Computed values

compound, method, result
SiCl2(a) → SiCl(a) + Cl(a) on the Ru(0001) facet, harmonic transition-state theory on RPBE//rev-vdW-DF2, "log₁₀ of the forward rate constant kf (s⁻¹) at 200 °C 11.4; log₁₀ of the forward rate constant kf (s⁻¹) at 300 °C 11.7; log₁₀ of the forward rate constant kf (s⁻¹) at 400 °C 11.8; log10 kb (s⁻¹ per site, unit coverages) at 300 °C 5.6; log10 of the reactive sticking coefficient at 300 °C 0.0"
reaction Si(CH3)2(N(CH3)2)* → N(CH3)2* + Si(CH3)2* on Mo(110), harmonic transition-state theory on RPBE//rev-vdW-DF2, "log₁₀ of the forward rate constant kf (s⁻¹) at 200 °C 6.7; log₁₀ of the forward rate constant kf (s⁻¹) at 300 °C 7.9; log₁₀ of the forward rate constant kf (s⁻¹) at 400 °C 8.8; log10 kb (s⁻¹ per site, unit coverages) at 300 °C 4.8"